Simulation summary

| Crystal | System | Theory | Remark | Harmonic frequency [cm^-1] |
|---|---|---|---|---|
| β-phase Si3N4 (0001) surface with areal densities of 6.0 NH2/nm² and 6.0 NH/nm² | band of the scissor of NH2 bonded to Si (mixed with the antisymmetric deformation of CH3 bonded to N; one mode per cell) at the reacting site after the step N-H* + SiMe2(NMe2)2 → N-SiMe(NMe2)2* + CH4, 1.5 nm² per periodic cell | DFT-PBEsol | such values missed their lab check in r2SCAN+rVV10; the product may have lower forms | 1460 |